- β-silicon carbide, vacant Si site complexed with a vacant C site, 3C polytype, 0 charge state, S = 1, approximately C_3v symmetry: r2SCAN on HSE06 geometries N↑ − N↓ summed over all C atoms 1.91 electrons, N↑ − N↓ summed over all Si atoms 0.09 electrons